HfZrS2Se2 (space group P3m1) was studied in PBE+D3(BJ), where its reciprocal of the direction-averaged inverse hole effective mass equals 0.334 mₑ.
Within PET-OMat-S (machine-learned potential), MnNiF4 (space group Cmmm) (+1% (001) biaxial strain) is found to have a cell volume per atom of 13 Å^3/atom.
Within r2SCAN, HfWO4 (space group Pc) (+3.6% [001]/[010] shear strain) is found to have a density of states within about 0.4 eV of the Fermi energy of 0.319 states/eV per atom.
Hf2Zr4CB5 (space group P3m1) (-1% [0001] uniaxial strain) was studied in PET-OMat-S (machine-learned potential), where its ΔE vs. the undeformed cell equals 0.547 meV per atom and its uniaxial stress σ (positive in tension) equals -1.227 GPa.
Within PBE, Al3GaP2As2 (space group Fmm2) (fixed Al3InP2As2 cell) is found to have a computed E_gap of 1.4 eV.
Within MACE-MPA-0+D3(BJ) (machine-learned potential), Ba2YGaS5 (space group Cmc21) (-1.5% (010) biaxial strain) is found to have a ΔE vs. the undeformed cell of 2.665 meV per atom and an average in-plane normal stress (+ tensile, − compressive) of -1.046 GPa.
Ti2WAl5 (space group Pmm2) (-1% (001) biaxial strain) was studied in PET-OMat-S (machine-learned potential), where its ΔE vs. the undeformed cell equals 1.790 meV per atom and its average in-plane normal stress (+ tensile, − compressive) equals -1.820 GPa.
Within rVV10, Sr2TaSnO6 (space group P4/mmm) is found to have a density of states within about 0.2 eV of the Fermi energy of 0.138 states/eV per atom.
MoNbN2 (space group R-3m) was studied in PW91, where its cell volume per atom equals 11 Å^3/atom.
Within PBEsol, Sc4Ir7Co (space group C2/m) (+0.8% [001] uniaxial strain) is found to have a density of states within about 0.4 eV of the Fermi energy of 0.844 states/eV per atom, a ΔE vs. the undeformed cell of 0.938 meV per atom and a uniaxial stress σ (positive in tension) of 2.385 GPa.
Within PBE, TiWMoNi (space group F-43m) is found to have an a-axis lattice constant of 6.178 Å, a density ρ of 10.88 g cm⁻³ and a ⟨dNN⟩ of 2.675 Å.
RuAl2B6 (space group R-3m) (ordered R-3m structure with 58% unlike-atom pairs) was studied in PBE, where its density ρ equals 4.722 g cm⁻³, its ⟨dNN⟩ equals 1.933 Å, its a-axis lattice constant equals 5.218 Å and its c-axis length equals 19.68 Å.